Computed values

| compound | symmetry | system | method | remark | γ_surf [J m⁻²] | lab value |
|---|---|---|---|---|---|---|
| Ta7W5 (061) surface | Cmmm | - | DFT-r2SCAN | - | 3.0 | - |
| luzonite-type In0.25Ga0.75N (331) surface | - | - | DFT-r2SCAN | may be polar | 2.1 | - |
| Ag2BeSnS4 (103) surface | I-42m | - | r²SCAN+rVV10 | - | 0.7 | - |
| Fe2Ni7 (2-1-11) surface | P-31m | - | DFT-r2SCAN | - | 2.1 | - |
| Sr2CaReO6 (001) surface | P2_1/c | - | DFT-r2SCAN | - | 1.0 | - |
| Ca2PBr | R-3m | (10-17) surface | r²SCAN+rVV10 | - | 0.6 | - |
| Zr2Ga3 (111) surface | Fdd2 | - | r²SCAN+rVV10 | - | 2.0 | - |
| TiWB2 (100) surface | Amm2 | - | DFT-r2SCAN | - | 3.7 | - |
| CaAs2 (100) surface | I4_122 | - | DFT-r2SCAN | may be polar | 0.6 | - |
| In6Pb (10-10) surface | R-3 | - | DFT-r2SCAN | - | 0.3 | - |
| Sn5SbTe4 (112) surface | I4/mmm | - | r²SCAN+rVV10 | - | 0.4 | - |
| BaTi2Nb2O6 (100) surface | P4/mmm | - | DFT-r2SCAN | - | 1.3 | - |
| ferrite (Fe) | - | (411)-oriented surface | r²SCAN+rVV10 | - | 2.9 | Fe (bcc, Im-3m): mean surface energy = 2.1 J/m² |
| CsAs2Te4 | P1 | (010) surface | r²SCAN+rVV10 | - | 0.2 | - |
| Ca4SmO(BO3)3 (001) surface | Cm | - | DFT-r2SCAN | - | 1.1 | - |
| La2SnO5 (012) surface | Pnma | - | DFT-r2SCAN | - | 1.0 | - |
| B33 ZrNi (111) surface | - | spin polarization neglected | DFT-r2SCAN | - | 1.8 | - |
| ThPtAl (20-21) surface | P-62m | - | DFT-r2SCAN | - | 1.5 | - |
| Fe6Ga5 | C2/m | (10-1) surface | DFT-r2SCAN | - | 1.6 | - |
| grossular (Ca3Al2Si3O12) | - | (110)-oriented surface | DFT-r2SCAN | - | 1.6 | - |
| SrGaGe (10-13) surface | P6_3/mmc | - | r²SCAN+rVV10 | - | 0.8 | - |
| ordered Mg0.75Zn0.25O (10-1) surface | Cm | - | DFT-r2SCAN | - | 1.4 | - |
| Ni4Ga3Ge (11-20) surface | R3 | spin polarization neglected | DFT-r2SCAN | - | 1.5 | - |
| PtTe5 (0001) surface | P-3m1 | - | DFT-r2SCAN | - | 0.1 | - |
| MoRh2 | Pnma | (113) surface | DFT-r2SCAN | - | 2.8 | - |
| Ag8SiS6 | Pna21 | (001) surface | DFT-r2SCAN | - | 0.4 | - |
| Ag2HgSiSe2S2 (120) surface | Pmn2_1 | - | DFT-r2SCAN | - | 0.2 | - |
| anilite Cu7S4 (112) surface | - | - | DFT-r2SCAN | - | 0.4 | - |
| calcite-type ScBO3 (01-12) surface | - | - | DFT-r2SCAN | - | 1.1 | - |
| ordered CdSe0.5S0.5 (01-15) surface | R3m | - | DFT-r2SCAN | may be polar | 0.6 | - |
| HgZnSn2Sb4 (213) surface | I-4 | - | r²SCAN+rVV10 | - | 0.6 | - |
| ordered chalcopyrite ZnSnP2 (102) surface | - | - | DFT-r2SCAN | - | 0.9 | - |